We ran r2SCAN + SOC on B2 nickel beryllide (remark: not checked against measurements; the lattice has imaginary phonons at 295 K in one or more functionals) and found that its ballistic conductance per area (across the (001) plane) is 0.994 ×10¹⁵ S/m², its ballistic conductance per area (across the (110) plane) is 0.962 ×10¹⁵ S/m², its ballistic conductance per area (across the (111) plane) is 0.990 ×10¹⁵ S/m² and its ballistic conductance per area (mean over all planes) is 0.980 ×10¹⁵ S/m². We ran HSE on LuRe2 [P63/mmc] (r2SCAN structure) and found that its ballistic conductance per area (across the (0001) plane) is 0.600 ×10¹⁵ S/m², its ballistic conductance per area (across the (10-10) plane) is 0.482 ×10¹⁵ S/m², its ballistic conductance per area (across the (11-20) plane) is 0.494 ×10¹⁵ S/m² and its ballistic conductance per area (across the (10-11) plane) is 0.542 ×10¹⁵ S/m². We ran r2SCAN + SOC on Nb₃AsTe₃ [#176] (structure optimized with r2SCAN) and found that its ballistic conductance per area (across the (0001) plane) is 0.204 ×10¹⁵ S/m², its ballistic conductance per area (across the (10-10) plane) is 0.0933 ×10¹⁵ S/m², its ballistic conductance per area (across the (11-20) plane) is 0.0927 ×10¹⁵ S/m² and its ballistic conductance per area (across the (10-11) plane) is 0.193 ×10¹⁵ S/m². We ran GGA-PBEsol on the calcium silver silicide Ca₂AgSi₃ [#69] (crystal structure from r²SCAN, cell edges a, b, c in order of increasing length) and found that its ballistic conductance per area (across the (111) plane) is 0.127 ×10¹⁵ S/m². When anyuiite (AuPb₂) (structure optimized with r2SCAN) is calculated with r2SCAN + SOC, the ballistic conductance per area (across the (001) plane) is 0.396 ×10¹⁵ S/m², the ballistic conductance per area (across the (100) plane) is 0.441 ×10¹⁵ S/m², the ballistic conductance per area (across the (110) plane) is 0.456 ×10¹⁵ S/m², the ballistic conductance per area (across the (101) plane) is 0.421 ×10¹⁵ S/m² and the ballistic conductance per area (across the (111) plane) is 0.438 ×10¹⁵ S/m². We ran r2SCAN + SOC on the tantalum osmium telluride TaOsTe₄ [#31] (crystal structure from r²SCAN, cell edges a, b, c in order of increasing length) (remark: without dispersion, so weakly bound layers or chains may lie too far apart) and found that its ballistic conductance per area (across the (001) plane) is 0.0369 ×10¹⁵ S/m², its ballistic conductance per area (across the (100) plane) is 0.210 ×10¹⁵ S/m², its ballistic conductance per area (across the (010) plane) is 0.0736 ×10¹⁵ S/m², its ballistic conductance per area (across the (110) plane) is 0.202 ×10¹⁵ S/m², its ballistic conductance per area (across the (101) plane) is 0.203 ×10¹⁵ S/m² and its ballistic conductance per area (across the (011) plane) is 0.0638 ×10¹⁵ S/m². When BaAg2Sn2 [I4/mmm] (r2SCAN structure) is calculated with r²SCAN, the ballistic conductance per area (across the (001) plane) is 0.518 ×10¹⁵ S/m², the ballistic conductance per area (across the (100) plane) is 0.414 ×10¹⁵ S/m², the ballistic conductance per area (across the (110) plane) is 0.408 ×10¹⁵ S/m², the ballistic conductance per area (across the (101) plane) is 0.433 ×10¹⁵ S/m² and the ballistic conductance per area (across the (111) plane) is 0.419 ×10¹⁵ S/m². When the tantalum nickel phosphide TaNiP₂ [#62] (r2SCAN cell and atomic positions, with c > a > b) is calculated with r²SCAN, the ballistic conductance per area (across the (111) plane) is 0.303 ×10¹⁵ S/m².